Calculated properties

The (100) surface of NiAg2Zn5 in I4/mmm (10.0 Å film) was studied in HSE, where its electron work function equals 4.26 eV.
Within PBEsol+D3(BJ), a (010)-oriented surface of laurionite-type SrHOI (film thickness 10.5 Å) (remark: doubtful: it includes the strain energy of another functional's geometry) is found to have a surface energy γ of 0.72 J/m^2.
A (11-20)-oriented surface of ZnCaPH in P63mc (film thickness 9.9 Å) was studied in HISS, where its calculated Eg (direct) equals 2.407 eV.
Within r²SCAN, a lead atom occupying an antimony lattice site (Pb_{Sb}) in BiNa2SbTe4 in P2/m (1/4 substitution) is found to have an a of 7.697 angstrom, a cell parameter along the b axis of 4.444 angstrom, a c of 8.033 angstrom, an average bond length at the dopant site (6 nearest neighbors) of 3.235 angstrom and a relative variation of the volume per atom of 0.357 %.